Computed values

## Hf3TaS3Se5, isolated sheet
r2SCAN meta-GGA results
DOS near E_F (about ±0.2 eV): 0.274 states/eV per atom

## platinum digermanide in Pnnm, No. 58, (100) biaxial strain, ε = +1%
optB88-vdW results
DOS near E_F (about ±0.2 eV): 0.387 states/eV per atom

## InAl3Sb4 in Pmm2, No. 25
DFT-LDA results
DOS near E_F (about ±0.2 eV): 0.609 states/eV per atom

## Nb3Bi in Pm-3n, No. 223
r2SCAN meta-GGA results
remark: doubtful
DOS near E_F (about ±0.2 eV): 0.362 states/eV per atom

## Fe4CoNi3 in I4/mmm, +3% uniaxial strain along [001]
DFT (PBEsol) results
DOS near E_F (about ±0.2 eV): 0.898 states/eV per atom
electron spin polarization in an energy window around E_F: -32.75 %
max. atomic spin moment m_s: 2.443 μ_B
E_strained − E_unstrained: 4.543 meV per atom
tension-positive uniaxial stress: 4.769 GPa

## Li2AuSb in F-43m, No. 216
DFT-LDA results
DOS near E_F (about ±0.2 eV): 0.086 states/eV per atom

## TaWMo2P4 in Pmm2, No. 25, (001) biaxial strain, ε = -0.8%
RPBE results
DOS near E_F (about ±0.2 eV): 0.384 states/eV per atom
E_strained − E_unstrained: 2.595 meV per atom
average in-plane stress (tensile positive): -3.470 GPa

## MoPtSe2Te2 in P3m1, No. 156
rev-vdW-DF2 results
remark: doubtful
DOS near E_F (about ±0.2 eV): 0.333 states/eV per atom

## Sr2NbSnO6 in P4/mmm, No. 123
DFT (PBE) results
DOS near E_F (about ±0.2 eV): 0.329 states/eV per atom

## WC-type NbN in P-6m2
DFT (PBE) results
DOS near E_F (about ±0.2 eV): 0.117 states/eV per atom

## TiNbGe2Si2 in F222
MS2 results
DOS near E_F (about ±0.2 eV): 0.271 states/eV per atom

## CoNiSi4 in P4/mmm
DFT-LDA results
DOS near E_F (about ±0.2 eV): 0.187 states/eV per atom

## RuCoIrSi6 in P3m1
r2SCAN meta-GGA results
DOS near E_F (about ±0.2 eV): 0.333 states/eV per atom

## rock-salt HgS in Fm-3m
r2SCAN+D4 results
DOS near E_F (about ±0.2 eV): 0.398 states/eV per atom
Fermi-surface average of v_F: 5.361 10⁵ m/s

## Ru2Co3Ag5 in P-6m2, No. 187
DFT (PBEsol) results
DOS near E_F (about ±0.2 eV): 0.828 states/eV per atom
electron spin polarization in an energy window around E_F: -14.23 %
max. atomic spin moment m_s: 1.480 μ_B

## CoCuSi2 in Pmn21, No. 31, at the lattice parameters of CoCuGe2
r2SCAN meta-GGA results
DOS near E_F (about ±0.2 eV): 0.444 states/eV per atom

## Cu2ZnSnO4 in P-3m1, No. 164, (0001) biaxial strain, ε = -1.5%
DFT-LDA results
DOS near E_F (about ±0.2 eV): 0.556 states/eV per atom

## 2H-NbSe2 in P63/mmc, +0.5% biaxial strain in the (0001) plane
GFN1-xTB (tight binding) results
remark: doubtful: it relaxed to a cell whose proportions differ from the given one's by over 8%
DOS near E_F (about ±0.2 eV): 1.475 states/eV per atom
E_strained − E_unstrained: 0.452 meV per atom
average in-plane stress (tensile positive): 0.534 GPa

## SnSi3Ge4 in Cm, No. 8, +1.5% biaxial strain parallel to (100), zero out-of-plane strain
DFT (PBEsol) results
DOS near E_F (about ±0.2 eV): 0.050 states/eV per atom
E_strained − E_unstrained: 5.420 meV per atom
average in-plane stress (tensile positive): 2.486 GPa

## Cu2PbGeO4 in P-3m1, No. 164, pressure: 4 GPa
DFT (PBE) results
DOS near E_F (about ±0.2 eV): 0.384 states/eV per atom

## NbWS2Se2, isolated sheet, +0.75% in-plane biaxial strain
DFT (PBEsol) results
DOS near E_F (about ±0.2 eV): 0.505 states/eV per atom
E_strained − E_unstrained: 1.439 meV per atom
average in-plane stress σ_2D (+ tensile, − compressive): 1.086 N/m

## VNiSi in F-43m, No. 216
DFT (PBE) results
DOS near E_F (about ±0.2 eV): 1.318 states/eV per atom
Fermi-surface average of v_F: 1.449 10⁵ m/s
electron spin polarization in an energy window around E_F: 78.19 %
max. atomic spin moment m_s: 0.717 μ_B

## CoRu in P4/nmm, on the lattice of CoFe
DFT (PBEsol) results
DOS near E_F (about ±0.2 eV): 1.298 states/eV per atom
Fermi-surface average of v_F: 3.922 10⁵ m/s
free-carrier plasma energy averaged over all directions: 8.014 eV
Drude ħω_p (ab-plane component): 8.429 eV
Drude plasma energy ħω_p along the c axis: 7.112 eV
bulk resistivity × MFP, directional mean: 3.868 10⁻¹⁶ Ω m²

## Au2SbBi in P4/mmm, No. 123
DFT-LDA results
DOS near E_F (about ±0.2 eV): 0.486 states/eV per atom
Fermi-surface average of v_F: 8.786 10⁵ m/s

## Pt6SnSi in P4/mmm, No. 123, pressure: 1.5 GPa
LAK results
DOS near E_F (about ±0.2 eV): 0.312 states/eV per atom

## Tl2SbBi in P4/mmm, No. 123, -1% [001] uniaxial strain
DFT (PBEsol) results
DOS near E_F (about ±0.2 eV): 0.480 states/eV per atom
Fermi-surface average of v_F: 6.527 10⁵ m/s
E_strained − E_unstrained: 0.236 meV per atom
tension-positive uniaxial stress: -0.399 GPa

## NbAg in R-3m, No. 166
PBE+rVV10L results
DOS near E_F (about ±0.2 eV): 0.900 states/eV per atom
Fermi-surface average of v_F: 5.428 10⁵ m/s
total energy with respect to the Cmmm structure: 36.09 meV per atom

## CoFe in P-6m2, No. 187, -1.5% biaxial strain parallel to (0001), zero out-of-plane strain
DFT (PBE) results
DOS near E_F (about ±0.2 eV): 1.521 states/eV per atom
Fermi-surface average of v_F: 2.346 10⁵ m/s
electron spin polarization in an energy window around E_F: -52.12 %
max. atomic spin moment m_s: 2.293 μ_B
E_strained − E_unstrained: 7.586 meV per atom
average in-plane stress (tensile positive): -6.129 GPa
lab value: unstrained Fe0.5Co0.5 (alloy): ordered moment 2.9 μB (for Fe, neutron diffraction)

## LiIn3 in Pm-3m
r2SCAN meta-GGA results
DOS near E_F (about ±0.2 eV): 0.385 states/eV per atom

## MgAg6Zn in P4/mmm, No. 123
LAK results
DOS near E_F (about ±0.2 eV): 0.249 states/eV per atom

## MgSc in Pm-3m, No. 221
DFT (PBEsol) results
DOS near E_F (about ±0.2 eV): 1.217 states/eV per atom
Fermi-surface average of v_F: 3.154 10⁵ m/s

## TaMo3As4 in P-6m2, No. 187, uniaxial ε_[0001] = +2%, ε_⊥ = 0
MS2 results
DOS near E_F (about ±0.2 eV): 0.368 states/eV per atom